Calculated properties

PBEsol gives silicon at the gallium position (Si_Ga) (site 1 of 2) in GaMg3 [R-3m, no. 166] (1 out of 8) a density of states within about 0.4 eV of the Fermi energy of 0.376 states/eV per atom. PET-MAD-S 1.6 (machine-learned potential) gives the (001) surface plane of Rb2Te5 [C2/m, no. 12] (5.1 Å thin film) a specific surface energy of 0.17 J/m2. PBEsol+DMFT predicts that Zn2PdF6 [P-31m, no. 162] has a maximum PM-phase persistent d-shell moment of 1.868 μB and a maximum short-time (τ = 0) d-shell moment of 1.901 μB. LDA predicts that the (100) surface plane of Sr3AsSb [Pmmn, no. 59] (7.1 Å thin film) (remark: doubtful: it includes the strain energy of another functional's geometry) has a specific surface energy of 0.95 J/m2. vdW-DF gives a freestanding sheet of AsP [C2/m, no. 12] (N = 5 layers) a density of states within about 0.2 eV of the Fermi energy of 0.099 states/eV per atom. r2SCAN predicts that Mn2TmGe2 [I4/mmm, no. 139] has a magnetic moment of 1.83 μ_B/atom. PBEsol+DMFT predicts that the (100) surface of Ta2VO6 [P42/mnm] (9.5 Å film) (remark: not the ground state) has a calculated VBM–CBM gap of 2.14 eV. PBEsol predicts that As substituting for S (site 1 of 6) in LaYb3S6 [P21/m] (1 in 24) has a density of states within about 0.4 eV of the Fermi energy of 4.138 states/eV per atom. LDA predicts that a sheet of Nb3SBr7 [P3m1] (3 layers) (remark: doubtful) has an ionization energy of 6.12 eV. r2SCAN gives a neutral H interstitial in La3Ru2 [R-3c] (30-atom cell) (remark: doubtful: the cells may differ in a second way, such as a distortion that only some of them made, so their differences needn't come from the stated change) a displacement d_max of the most displaced host atom of 0.371 Å. LDA gives the (100) surface plane of MgCaP [I4/mmm, no. 139] (8.2 Å thin film) (remark: doubtful) a workfunction of 3.33 eV. r²SCAN+rVV10 gives the (110) surface plane of Heusler InAg2Y (4.9 Å thin film) a workfunction of 3.81 eV. HSE06 predicts that Sn3GeTe4 [Amm2, no. 38] (remark: doubtful: it includes the strain energy of another functional's geometry) has a ΔEf of -0.14 eV/atom. LDA gives the (010) surface of Co3Si [Cmcm] (7.3 Å film) a density of states within about 0.2 eV of the Fermi energy of 1.391 states/eV per atom, a spin polarization P close to the Fermi level of -48.31 % and a largest on-site spin moment of 1.629 μB. vdW-DF-cx gives SrAgCu2Sb2 [P-3m1] a density of states within about 0.4 eV of the Fermi energy of 0.398 states/eV per atom. LDA predicts that the (101) surface plane of MgS [P42/mnm, no. 136] (10.5 Å thin film) has a calculated VBM–CBM gap of 3.04 eV.